DFT results

## BaBr₂F₈ (barium tetrafluorobromate) (space group I-4, No. 82)
r2SCAN results
remark: signs depend on the cell's orientation
second-harmonic coefficient (d31): -0.49 pm/V
second-harmonic coefficient (d14): -0.40 pm/V

## normal spinel magnesium indium sulfide, holes in the valence band
r²SCAN+SOC results
Seebeck coefficient at 600 K (doping 1e+18 per cm³): 834 μV/K
Seebeck coefficient at 600 K (doping 1e+19 per cm³): 636 μV/K
Seebeck coefficient at 600 K (doping 1e+20 per cm³): 437 μV/K
Seebeck coefficient at 600 K (doping 1e+21 per cm³): 240 μV/K

## K2CrCl5·H2O (space group Pnma)
r²SCAN+U results
highest phonon frequency: 3498 cm-1
highest longitudinal phonon frequency at gamma: 3498 cm-1
mean phonon frequency: 450 cm-1
Debye temperature of the mean phonon frequency: 864 K
widest phonon gap: 1799 cm-1
zero point energy: 83.7 meV/atom

## As₄Hf₂Ni₂Pd₂Ti (space group Pm, No. 6)
r2SCAN results
rms displacement along one axis at 298 K (Hf): 0.067 Å
rms displacement along one axis at 298 K (Ti): 0.073 Å
rms displacement along one axis at 298 K (Ni): 0.077 Å
rms displacement along one axis at 298 K (Pd): 0.079 Å
rms displacement along one axis at 298 K (As): 0.071 Å